First-principles data

With DFT (r2SCAN), we obtain for a (110)-oriented Y₂RuIr surface (space group No. 225) (remark: on (110), next to Ru and Y) a final-state energy for CH₄ dissociation onto adjacent sites (r2SCAN) of -1.61 eV.

With DFT (r2SCAN), we obtain for the (110) surface plane of indium(III) antimonide (InSb) (remark: on (110), C next to In, H to Sb) a final-state energy for CH₄ dissociation onto adjacent sites (r2SCAN) of 1.16 eV.